Mn2VTiS8 (P-1, no. 2) was studied in vdW-DF-cx, where its magnetic moment per atom equals 0.5 μB per atom.
Within hybrid DFT (HSE06), In2STe2 (Imm2, no. 44) is found to have a calculated Eg^dir of 1.907 eV.
W_Ag in 2H delafossite AlAgO2 (1 in 8) was studied in DFT-PBEsol, where its energy of substitution equals 2.8 eV.
Within hybrid DFT (HSE06), SnAg2Sc2S6 (C2/m, no. 12) is found to have a calculated bandgap of 1.5 eV.
SnAg6SO8 (I4_1/amd, no. 141) was studied in DFT (r2SCAN), where its average volume per atom equals 15 Å³ per atom.
Co2RuLa (R3m, no. 160) was studied in AM05 (remark: doubtful: it includes the strain energy of another functional's geometry), where its heat of formation equals 0.1 eV/atom.
Within DFT (r2SCAN), a (101) thin film of Au4Rh (about 10 Å thick ({531} on the underlying cubic axes), with Cu for the outermost Au) is found to have an electron work function of 5.0 eV.
Within r2SCAN+D4, V_Ag[0] in Cu7Ag (P2/m, no. 10) (32-atom cell) is found to have an electronic density of states near the Fermi level (within about 0.4 eV) of 0.280 states/eV per atom.